r²SCAN run on Ni₄SnAs₃ [Imm2, #44] finished: closest Ni–As contact distance = 2.35 Å, closest Ni–Sn contact distance = 2.57 Å
r²SCAN run on Sc2CHF [P3m1] finished: closest Sc–H contact distance = 2.09 Å, closest Sc–F contact distance = 2.25 Å, closest Sc–C contact distance = 2.28 Å
r²SCAN run on InCr₃Te₃ [P6₃/m, #176] finished: closest Cr–Te contact distance = 2.75 Å, closest In–Te contact distance = 3.58 Å
r2SCAN+U run on MgFe3(PO4)3 [P1] finished: closest P–O contact distance = 1.52 Å, closest Fe–O contact distance = 1.83 Å, closest Mg–O contact distance = 1.97 Å
r2SCAN+U run on KFePaO₅ [C2/c, #15] finished: closest Fe–O contact distance = 1.79 Å, closest Pa–O contact distance = 2.12 Å, closest K–O contact distance = 2.58 Å
r²SCAN run on PbTaSe₂ [P-6m2, #187] finished: closest Ta–Se contact distance = 2.60 Å, Pb–Pb nearest-neighbor distance = 3.47 Å
r²SCAN run on NiSi₃ [P2₁/m, #11] finished: closest Ni–Si contact distance = 2.28 Å
r2SCAN+U run on TlMn₂OsO₈ [Cmmm, #65] finished: closest Os–O contact distance = 1.89 Å, closest Mn–O contact distance = 1.90 Å, closest Tl–O contact distance = 2.09 Å